crystal	functional	remark	Cahill-Pohl minimum thermal conductivity at 300 K [W/(m K)]	Cahill-Pohl minimum thermal conductivity at high temperature [W/(m K)]	longitudinal speed of sound [km/s]	transverse speed of sound [km/s]
SiBON glass (26.9 at.% Si, 15.1 at.% B, 20.9 at.% O and 37.1 at.% N)	r2SCAN+rVV10	a learned potential made the glass	1.5	2.0	8.61	4.87
amorphous Ge6Se60Te34	r2SCAN+rVV10	a learned potential made the glass; its conductivities tend to be high	0.22	0.22	2.00	1.07
IZO glass (In:Zn = 84:16)	r2SCAN+rVV10	a learned potential made the glass	0.86	0.95	4.84	2.39
amorphous Hf75Ti16Sr9 oxide	r2SCAN+rVV10	a learned potential made the glass	0.90	1.0	4.74	2.47
zirconium tantalum oxide glass (Zr0.6Ta0.4O2.2)	r2SCAN+rVV10	a learned potential made the glass	0.95	1.1	5.05	2.66
ITZO glass (Sn:Zn:In = 76:14:10)	r2SCAN+rVV10	a learned potential made the glass	0.98	1.1	5.27	2.72
amorphous La61Si22Al11Zr6 oxide	r2SCAN+rVV10	a learned potential made the glass	0.82	0.90	4.90	2.44
amorphous In76Ga18Zn6 oxide	r2SCAN+rVV10	a learned potential made the glass	0.89	0.99	4.94	2.45
tantalum aluminum titanium oxide glass (Ta0.38Al0.36Ti0.26O2.01)	r2SCAN+rVV10	a learned potential made the glass	0.99	1.1	5.15	2.80
amorphous tantalum titanium germanium oxide (Ti/(Ta+Ti+Ge) = 0.38, Ge/(Ta+Ti+Ge) = 0.16)	r2SCAN+rVV10	a learned potential made the glass	0.86	0.95	4.55	2.49
amorphous Hf33Al25La23Ti19 oxide	r2SCAN+rVV10	a learned potential made the glass	0.93	1.0	5.05	2.61
amorphous Sb45Ge6Se49	r2SCAN+rVV10	a learned potential made the glass; its conductivities tend to be high	0.27	0.27	2.30	1.26